DFT results

(0 1 0)-oriented Ca₄IrGa₃ surface [Pmm2], Ca₂Ga₂ termination above Ca₂IrGa and, on the other side, Ca₂IrGa termination above Ca₂Ga₂
functional: DFT (r2SCAN)
average surface energy: 0.97 J m-2
mean tensile surface stress τ (in-plane average): 0.3 N/m

RbBaMnO4 [Pnma], (210) surface, ending in O over O
functional: r²SCAN+U
filled surface-state position with respect to the VB maximum: 0.31 eV
half the trace of the surface stress tensor (tensile positive): 0.2 N/m

CaAlGa₃O₇ [C2/c], randomly substituted solid solution
functional: DFT (r2SCAN)
heat of mixing: 2.5 meV/atom
regular solution parameter Ω: 0.040 eV per shared site
crystallographic density Dx: 4.06 g/cm³
departure of the cell volume from Vegard's law (positive if larger): 0.0 %

YB2C [Pbam], (010) surface, ending in B over B and C
functional: DFT (r2SCAN)
E_surf: 2.38 J m-2

(1 0 0)-oriented K₃AuO surface [Pm3̄m], a half layer of KAu termination above K₂O, from the bulk band edges
functional: hybrid DFT (HSE06)
electron affinity χ: 1.74 eV

Sr6YAl(BO3)6 [R-3], Mg on Al's site
functional: r²SCAN with HSE06 band edges
remark: further charges may be stable
(-1/0) acceptor level above the valence band: 1.43 eV
(-1/0) acceptor level below the conduction band: 5.39 eV

rutile TiO2 [P42/mnm], Si on O's site
functional: hybrid DFT (HSE06)
zero-phonon line (ZPL) for hole capture at q = +3: 3.15 eV
relaxation energy E_rel (hole capture, initial charge +3): 0.85 eV
mean phonon energy of the q → q + 1 hole-capture transition with q = +3: 85 meV
HR factor S, lower limit (h⁺ capture, charge state +3): 10.1
ΔEb (classical, nonradiative hole capture, q = +3): 1.56 eV
emission maximum assuming radiative hole capture by a center of charge +3: 2.30 eV

(0 0 1)-oriented HoBi₂O₄Cl surface [P4/mmm], a half layer of Cl termination above Bi, from the bulk band edges
functional: DFT (r2SCAN)
remark: 4f levels left out
electron affinity χ: 5.05 eV

(101̄2)-oriented V₅P₃ surface [P6₃/mcm], P termination above V
functional: DFT (r2SCAN)
vacuum work function: 4.42 eV

PbFCl-type NdOCl, selenium replacing chlorine, in the growth that favours it most
functional: r²SCAN with HSE06 band edges
defect formation energy of the +3 charge state for EF at the valence band edge: -3.40 eV
defect formation energy of the +2 charge state for EF at the valence band edge: -1.61 eV
defect formation energy of the 0 charge state for EF at the valence band edge: 1.40 eV
defect formation energy of the -1 charge state for EF at the valence band edge: 3.41 eV

baddeleyite-type HfO₂, complex of yttrium replacing hafnium and the fluorine interstitial
functional: hybrid DFT (HSE06)
remark: Y_Hf–F_i(+1) can rearrange into a lower defect; Y_Hf–F_i(+1) is lower with its parts further apart; the host may rearrange around Y_Hf–F_i(+1); a lower state of Y_Hf–F_i(+1) may be missing; Y_Hf–F_i can rearrange into a lower defect; shallow levels aren't counted
most positive stable net charge: 1 e

La₃YO₆ [R3̄], antisite lanthanum on the yttrium sublattice, site 3b at 0 0 0.5, in the growth that favours it most
functional: r²SCAN with HSE06 band edges
defect formation energy of the 0 charge state for EF at the valence band edge: 0.10 eV
defect formation energy of the -1 charge state for EF at the valence band edge: 5.04 eV
defect formation energy of the -2 charge state for EF at the valence band edge: 10.38 eV

rhombohedral LaAlO3 [R-3c], N on O's site next to Sr on La's site
functional: hybrid DFT (HSE06)
association energy (energy released on pairing) for neutral pair from neutral constituents: 1.29 eV

zircon-type HfSiO₄, Cuᵢ diffusion, q=+1
functional: CCSD(T) embedded in RPA+
remark: this method missed its lab check
diffusion barrier along [0 0 1]: 0.06 eV

Ba₄RhSe [C2/m]
functional: r²SCAN+rVV10
μ0M: 0.038 T
P(EF): 0.0 %

(1 0 0)-oriented Ba₅Bi₃O surface [I4/mcm], 2 Ba termination above Bi, from the bulk band edges
functional: r²SCAN+rVV10
electron affinity χ: 1.69 eV

wurtzite AlN, chlorine interstitial
functional: r²SCAN with HSE06 band edges
N_unpaired (q = +1): 0.00
N_unpaired (q = 0): 1
N_unpaired (q = -1): 0.00

(1 0 1̄)-oriented Ba₂SrSnSe₄ surface [P2/m], BaSnSe₂ termination above Se, from the bulk band edges
functional: hybrid DFT (HSE06)
ionization potential: 4.84 eV

(2 0 1̄)-oriented InSb₂S₄Cl surface [C2/m], a half layer of S termination above Sb₂Cl, from the bulk band edges
functional: hybrid DFT (HSE06)
ionization potential: 6.11 eV

BiPS4 [Ibca], Sn on Bi's site, site 8e at 0 0.25 0.11
functional: r²SCAN+rVV10 with HSE06 band edges
(-1/+1) transition level above the valence band: 1.06 eV
(-1/+1) transition level below the conduction band: 1.22 eV

CaAlB3O7 [Cmme], (110) surface, ending in half a plane of BO over O, from the bulk band edges
functional: hybrid DFT (HSE06)
ionization potential: 9.11 eV

Co₁.₅Rh₀.₅MnSn [Fm3̄m], randomly substituted solid solution
functional: DFT (r2SCAN)
heat of mixing: -0.2 meV/atom
regular solution parameter Ω: -0.002 eV per shared site
net spin moment ms: 1.30 μ_B/atom
crystallographic density Dx: 9.43 g/cm³
departure of the cell volume from Vegard's law (positive if larger): 0.9 %

Sc5Rh2In4 [Pbam], (010) surface, ending in half a plane of Sc over In
functional: DFT (r2SCAN)
E_surf: 1.36 J m-2

(1 1 0)-oriented cubic perovskite BaZrO₃ surface, a half layer of O termination above BaZrO, from the bulk band edges
functional: DFT (r2SCAN)
ionization potential: 6.25 eV